Computed values

| crystal | space group | system | theory | remark | result | expt. |
|---|---|---|---|---|---|---|
| cubic ZnCd2 | Fm-3m, #225 | lattice parameters set to ZnSn2 values | HSE | doubtful | electronic density of states near the Fermi level (within about 0.2 eV) 0.365 states/eV per atom; Fermi-surface average of vF 12.73 10⁵ m/s | - |
| monoclinic PdTeSe4 | C2/m, #12 | - | r2SCAN+rVV10 | - | electronic density of states near the Fermi level (within about 0.2 eV) 0.253 states/eV per atom; Voigt–Reuss–Hill shear modulus 13.97 GPa; isotropic Young's modulus in the Voigt–Reuss–Hill (VRH) scheme 37.12 GPa; Hill-averaged Poisson ratio 0.329 | - |
| tetragonal VCr7 | I4/mmm, #139 | - | AM05 | - | electronic density of states near the Fermi level (within about 0.2 eV) 0.605 states/eV per atom | - |
| TiPtPd | P4/nmm | - | GGA-PBEsol | - | electronic density of states near the Fermi level (within about 0.2 eV) 0.610 states/eV per atom | - |
| Pt3CuAl2 | P3m1 | +3.6% biaxial strain in the (0001) plane, other dimensions held | r²SCAN | - | electronic density of states near the Fermi level (within about 0.2 eV) 0.480 states/eV per atom; E_strained − E_unstrained 39.55 meV atom⁻¹; mean in-plane stress σ∥ (positive = tensile) 10.77 GPa | - |
| tetragonal Ca2AgAu4Sb3 | P-4m2, #115 | - | HSE | - | electronic density of states near the Fermi level (within about 0.2 eV) 0.239 states/eV per atom | - |
| tetragonal Ni2CuIn | P4/mmm, #123 | - | SCAN | - | electronic density of states near the Fermi level (within about 0.2 eV) 0.339 states/eV per atom | - |
| Cu3Au-type MnNi3 | - | +2% strain applied along the [110] axis | r²SCAN | - | electronic density of states near the Fermi level (within about 0.2 eV) 0.487 states/eV per atom; Fermi-surface average of vF 4.611 10⁵ m/s; spin polarisation of the electronic states near the Fermi level -27.79 %; largest on-site spin moment 3.635 Bohr magnetons; E_strained − E_unstrained 3.580 meV atom⁻¹; applied uniaxial stress (σ > 0 for tension) 4.865 GPa | unstrained MnNi3 (Pm-3m): ordered moment 3.18 μB (powder, for Mn, ordered, W = 0.905, neutron diffraction) |
| orthorhombic CaYGe2 | Amm2, #38 | - | HSE | - | electronic density of states near the Fermi level (within about 0.2 eV) 0.444 states/eV per atom; Fermi-surface average of vF 4.524 10⁵ m/s | - |
| rhombohedral Sr2CuZn | R3m, #160 | lattice parameters set to Sr2PtZn values | GGA-PBEsol | - | electronic density of states near the Fermi level (within about 0.2 eV) 0.679 states/eV per atom; Fermi-surface average of vF 4.968 10⁵ m/s | - |
| S | P42/mnm | - | LDA | - | electronic density of states near the Fermi level (within about 0.2 eV) 0.517 states/eV per atom; Fermi-surface average of vF 5.377 10⁵ m/s | - |
| RhNi2Co3 | P4/mmm | - | r²SCAN | - | electronic density of states near the Fermi level (within about 0.2 eV) 0.847 states/eV per atom; spin polarisation of the electronic states near the Fermi level -61.68 %; largest on-site spin moment 2.074 Bohr magnetons | - |
| orthorhombic HgCu2Bi | Pmmn, #59 | - | WC | - | electronic density of states near the Fermi level (within about 0.2 eV) 0.340 states/eV per atom | - |
| orthorhombic NiAu2CuSn2 | Immm, #71 | - | r²SCAN | - | electronic density of states near the Fermi level (within about 0.2 eV) 0.414 states/eV per atom | - |
| hexagonal Cu6ZnGa | P-6m2, #187 | - | HSE | - | electronic density of states near the Fermi level (within about 0.2 eV) 0.216 states/eV per atom | - |
| TiNbZn2 | P4/mmm | +2% uniaxial strain along [100] | HSE12 | - | electronic density of states near the Fermi level (within about 0.2 eV) 0.421 states/eV per atom; Fermi-surface average of vF 5.738 10⁵ m/s; E_strained − E_unstrained 2.894 meV atom⁻¹; applied uniaxial stress (σ > 0 for tension) 3.069 GPa | - |